Computed values

| crystal | space group | case | lab value | theory | remark | result |
|---|---|---|---|---|---|---|
| Al2CS | No. 122 | - | - | DFT-PBEsol | - | formation energy from the elements -0.58 eV atom⁻¹ |
| Pb4Cd2S3Se3 | No. 12 | +2.25% uniaxial strain along [010] | - | PET-OMat-S (machine-learned potential) | - | cell volume per atom 26.6 Å³ per atom |
| InGaAl2O6 | R-3 | - | - | DFT (LDA) | doubtful: it includes the strain energy of another functional's geometry | formation energy from the elements -2.53 eV atom⁻¹ |
| full-Heusler Co2MnGa | - | - | saturation moment per atom = 1.01 μB (cubic Heusler) | LDA+SOC | - | net magnetization 1.01 Bohr magnetons per atom |